compound & space group & system & method & remark & result \\
\hline
MgHg$_4$SeTe$_4$ & I$\bar{4}$ & - & DFT-PBEsol & without LO-TO splitting & highest optical phonon frequency at Γ 252 cm-1 \\
Sc$_2$LuF$_9$ & Cmmm & - & PET-MAD-S 1.6 (machine-learned potential) & - & bulk modulus 89 GPa \\
AlGaSb$_2$ & Cm & shear strain of +4.5% between the [100] and [010] directions & RPBE & doubtful & conduction-band effective mass 0.04 m₀ \\
W$_2$ZnCdO$_8$ & P2 & - & PET-OMat-S (machine-learned potential) & - & mean atomic volume 12.4 Å³/atom \\